With HSE06 ΔSCF on r2SCAN+rVV10 geometries, we obtain for a surface Ga atom (bonded to 3 O, and to F of the adsorbate; 1.2 Å below the adsorbate-free surface's top heavy atom) beside intact adsorbed WF6 on bare a-InGaZnO4 surface (coverage 0.86 per nm²) (remark: its lab check passed, but had no case like this; one small patch, and a learned potential made the glass; partly dissociated, with a bond stretched by over 18%; a bond of the surface opens) a ΔBE(Ga 2p3/2) vs. the substrate peak of 1.15 eV.

With PBEsol ΔSCF on r2SCAN+rVV10 geometries, we obtain for a surface Ga atom (bonded to 3 N, and to Cl of the adsorbate; 0.1 Å above the adsorbate-free surface's top heavy atom) beside reacted BCl3 (split into BCl2 (on N) and Cl (on Ga)) on clean (10-10)-oriented GaN surface (coverage 1.01 per nm²) (remark: its lab check passed, but had no case like this; other products may be lower) a ΔBE(Ga 2p3/2) vs. the substrate peak of -0.03 eV.

Calculations on a surface Ga atom (bonded to 3 As, and to Cl of the adsorbate; 0.3 Å below the adsorbate-free surface's top heavy atom) beside reacted HCl (split into Cl (on Ga) and H (on As)) on clean (110)-oriented GaAs surface (coverage 0.74 per nm²) with PBEsol ΔSCF on r2SCAN+rVV10 geometries (remark: its lab check passed, but had no case like this; other products may be lower) yield a ΔBE(Ga 2p3/2) vs. the substrate peak of -0.23 eV.

Calculations on a surface Ga atom (bonded to 4 O; 3.4 Å below the surface's top heavy atom; one of 4 alike) of hydroxylated β-Ga2O3(010), with 5.8 terminal OH and 5.8 bridging OH per nm² with r2SCAN ΔSCF on r2SCAN+rVV10 geometries (remark: its lab check passed, but had no case like this) yield a ΔBE(Ga 2p3/2) vs. the substrate peak of 0.22 eV, a Ga 2p3/2 BE shift from the substrate line (initial-state part only) of 0.24 eV and a final-state contribution to the Ga 2p3/2 core-level shift relative to the substrate peak of -0.02 eV.

With HSE06 ΔSCF on r2SCAN+rVV10 geometries, we obtain for a Ga atom (bonded to 3 C, and to O of the surface) of intact adsorbed GaEt3 on hydroxylated α-Al2O3 (0001) facet with bridge-bonded OH at a surface concentration of 15.3/nm² (coverage 0.73 per nm²) (remark: not checked against measurements) a core-level Ga 2p3/2 binding-energy shift (relative to Ga bonded to 3 C in gaseous GaEt3) of -2.09 eV.

With HSE06 ΔSCF on r2SCAN+rVV10 geometries, we obtain for a Ga atom (in C2H6Ga; bonded to 2 C, and to 2 O of the surface) of the adsorbed product of the step O-H* + GaMe3 → O-GaMe2* + CH4 on hydroxylated α-cristobalite SiO2(101) (single silanols, 4.9 OH/nm²) (coverage 0.61 per nm²) (remark: not checked against measurements; the product may have lower forms) a Ga 2p3/2 core-level shift (CLS) from gallium coordinated to 3 C in an isolated GaMe3 molecule of -0.16 eV.

With RPBE ΔSCF on r2SCAN+rVV10 geometries, we obtain for a Ga atom (bonded to 3 C, and to 3 Ru of the surface) of intact adsorbed GaEt3 on bare Ru(0001) surface (coverage 0.99 per nm²) (remark: not checked against measurements; at best metastable, as a reacted form is lower) a core-level Ga 2p3/2 binding-energy shift (relative to Ga bonded to 3 C in gaseous GaEt3, after adding the adsorbate-free surface's work function) of -1.78 eV.

With r2SCAN ΔSCF on r2SCAN+rVV10 geometries, we obtain for a Ga atom (bonded to 3 C, and to O of the surface) of intact adsorbed GaMe3 on (110) surface of molybdenum with a 2×1 superstructure of oxygen in threefold hollows at half-monolayer coverage (coverage 0.89 per nm²) (remark: not checked against measurements; at best metastable, as a reacted form is lower) a core-level Ga 2p3/2 binding-energy shift (relative to Ga bonded to 3 C in gaseous GaMe3, after adding the adsorbate-free surface's work function) of -1.46 eV, an initial-state part of the Ga 2p3/2 shift (relative to Ga bonded to 3 C in gaseous GaMe3, after adding the adsorbate-free surface's work function) of 0.66 eV and a final-state (screening) part of the Ga 2p3/2 shift (relative to Ga bonded to 3 C in gaseous GaMe3, after adding the adsorbate-free surface's work function) of -2.12 eV.